DFT results

HSE06 gives Ti4AgSiN2 (space group P-6m2) a bulk modulus of 173 GPa.
SevenNet-0 (machine-learned potential) gives hexagonal AgCuSn (space group P$\bar{6}$m2, #187) a bulk modulus of 71 GPa.
LDA gives rhombohedral Sc$_{2}$SSe$_{2}$ (space group R$\bar{3}$m, #166) a bulk modulus of 42 GPa.
PBEsol gives orthorhombic CoGaAl$_{2}$ (space group Cmcm, #63) a bulk modulus of 117 GPa.
PET-OMat-S (machine-learned potential) gives tetragonal LiAgAlGaS$_{4}$ (space group I$\bar{4}$, #82) a bulk modulus of 54 GPa.
SevenNet-0 (machine-learned potential) predicts that rhombohedral Sr$_{3}$Lu$_{4}$O$_{9}$ (space group R3, #146) has a bulk modulus of 116 GPa.
r2SCAN predicts that trigonal YAl$_{2}$S$_{3}$ (space group P$\bar{3}$m1, #164) has a bulk modulus of 84 GPa.
LDA predicts that trigonal MgZn$_{2}$Se$_{3}$ (space group P3m1, #156) has a bulk modulus of 64 GPa.
HSE06 gives triclinic Cd$_{2}$Mg$_{3}$ZnS$_{6}$ (space group P1, #1) a bulk modulus of 61 GPa.
MACE-MPA-0 (machine-learned potential) predicts that PbLu2O4 (space group Cmcm) (remark: doubtful: the cell is unstable against strain in DFT) has a bulk modulus of 110 GPa.
PBEsol predicts that monoclinic ordered Cs$_{0.5}$K$_{0.5}$BiO$_{2}$ (space group C2, #5) has a bulk modulus of 22 GPa.
r2SCAN gives orthorhombic Ba$_{2}$Sr$_{2}$Li$_{3}$AgAs$_{4}$ (space group Imm2, #44) a bulk modulus of 43 GPa.